Crystal	Symmetry	Functional	Result
Sr₂Ag(BO₃)₂	C2/m	r²SCAN	silver phonon band centre 152 cm^-1; strontium phonon band centre 129 cm^-1; boron phonon band centre 880 cm^-1; oxygen phonon band centre 451 cm^-1
LiHoW₂O₈	P2/c	r²SCAN	lithium phonon band centre 288 cm^-1; holmium phonon band centre 125 cm^-1; tungsten phonon band centre 197 cm^-1; oxygen phonon band centre 473 cm^-1
Ga₈BiAs₇	F4̄3m	r²SCAN	average phonon wavenumber 171 cm^-1; first-moment Debye temperature 328 K; largest phonon DOS gap 0 cm^-1; zero-point energy 31.8 meV per atom; constant-volume specific heat capacity at 298 K 0.289 J g⁻¹ K⁻¹
CdSe	P63/m	r2SCAN+rVV10	cadmium phonon band centre 97 cm^-1; selenium phonon band centre 139 cm^-1
SrMnGe	P4/nmm	r2SCAN+rVV10	average phonon wavenumber 140 cm^-1; first-moment Debye temperature 268 K; largest phonon DOS gap 0 cm^-1; zero-point energy 26.0 meV per atom; constant-volume specific heat capacity at 298 K 0.334 J g⁻¹ K⁻¹
NbSbF10	P-1	r2SCAN+rVV10	niobium phonon band centre 259 cm^-1; antimony phonon band centre 245 cm^-1; fluorine phonon band centre 325 cm^-1
CsPO₂N₂H₄	P4₃2₁2	r²SCAN	cesium phonon band centre 62 cm^-1; phosphorus phonon band centre 597 cm^-1; oxygen phonon band centre 463 cm^-1; nitrogen phonon band centre 588 cm^-1; hydrogen phonon band centre 1714 cm^-1
hexagonal calcium monoaluminate	-	r²SCAN	calcium phonon band centre 201 cm^-1; aluminum phonon band centre 487 cm^-1; oxygen phonon band centre 477 cm^-1
MgSnSb₂	I4̄2d	r2SCAN+rVV10	magnesium phonon band centre 226 cm^-1; tin phonon band centre 125 cm^-1; antimony phonon band centre 110 cm^-1
IrO₂F	Cc	r²SCAN	iridium phonon band centre 197 cm^-1; oxygen phonon band centre 479 cm^-1; fluorine phonon band centre 336 cm^-1
BaPtSbO₆	P312	r²SCAN	barium phonon band centre 88 cm^-1; platinum phonon band centre 191 cm^-1; antimony phonon band centre 213 cm^-1; oxygen phonon band centre 435 cm^-1
VMo₃Se₈	P6̄m2	r2SCAN+rVV10	vanadium phonon band centre 257 cm^-1; molybdenum phonon band centre 231 cm^-1; selenium phonon band centre 183 cm^-1
Ag₆CrF₁₂	R3̄	r²SCAN	silver phonon band centre 107 cm^-1; chromium phonon band centre 344 cm^-1; fluorine phonon band centre 235 cm^-1
ZnInGaSeS₃	P1	r²SCAN	zinc phonon band centre 144 cm^-1; indium phonon band centre 126 cm^-1; gallium phonon band centre 182 cm^-1; selenium phonon band centre 155 cm^-1; sulfur phonon band centre 257 cm^-1
Sr₂BiAlS₅	Cmc2₁	r²SCAN	strontium phonon band centre 106 cm^-1; bismuth phonon band centre 83 cm^-1; aluminum phonon band centre 320 cm^-1; sulfur phonon band centre 215 cm^-1
PrLuO₃	Pnma	r²SCAN	praseodymium phonon band centre 135 cm^-1; lutetium phonon band centre 143 cm^-1; oxygen phonon band centre 382 cm^-1